DFT results

compound; space group; method; result
monoclinic Na2Mo3Te3O16; C2, no. 5; r2SCAN; "electrons per atom (filled shells, O 2p) 4.8; band centre from the valence band top (filled shells, O 2p) -2.82 eV"
tetragonal MgCo2Ga2; P4/mbm, no. 127; r2SCAN; "interband ε2 (3 eV) 15; interband ε2 (5 eV) 14"